Computed values

Ag5SbS4(010) on tetragonal BaTiO3(210) by r2SCAN+rVV10 => work of separation (WoS) 0.964 J m-2, minimum atom–atom distance between film and substrate 2.11 Å, interface dipole potential 2.98 eV
P-6m2 WC(10-11) on P63/mmc Ti2AlC(0001) by r2SCAN+rVV10 => work of separation (WoS) 4.94 J m-2, minimum atom–atom distance between film and substrate 2.34 Å, contact potential difference V_CPD -0.622 eV